DFT-r2SCAN predicts that Ni2In-type YbH2 has a ⟨q_Bader⟩(Yb) of 1.42 e and a ⟨q_Bader⟩(H) of -0.71 e.
DFT-r2SCAN gives trigonal ordered Hf0.25Ti0.75As [P3m1] an ε2^inter(3 eV) of 13 and an ε2^inter(5 eV) of 9.1.
r2SCAN+U predicts that trigonal SrMnAsO6 [P312] has an αs (opaque sample) of 82 %, a luminous transmittance T_lum for a 10 nm thin film of 93 %, a hyperbolic bandwidth of 0.00 eV and a mean imaginary part of the interband dielectric function from 800 to 2500 nm of 6.6.
DFT-HSE06 gives triclinic C17H11Cl2N3Zn [P-1] a calculated minimum direct energy gap of 2.30 eV and a calculated electronic band gap Eg with SOC included of 2.29 eV.
r2SCAN+rVV10 gives rhombohedral B3N3Cl6 [R3] an electron density-of-states effective mass of 2.2 m_0, a conduction-band effective DOS at 300 K of 8.4e+19 cm^-3, a ΔE to next CB of 1.85 eV, a mh of 2.5 m_0, a mdh* of 3.9 m_0 and an effective density of states in the valence band at 300 K of 1.9e+20 cm^-3.
r2SCAN+U shifted to the HSE06 gap gives monoclinic Na2Co2B12O21 [C2/c] a static index of refraction (electronic only) of 1.60, an optical dielectric constant of 2.55, a n(589 nm) of 1.61, a long-wavelength birefringence of 0.057, an optical birefringence at 589 nm of 0.059 and a Vd of 75.
DFT-r2SCAN gives hexagonal ScHfPt4In2 [P-6m2] a perceptual lightness L* of 68, a CIE 1976 a* coordinate of 4, a b* of -6 and a colour coordinate C* (CIELAB) of 8.
DFT-r2SCAN predicts that VSbO4 [P21/c] has a single-crystal elastic constant C46 of -53.1 GPa.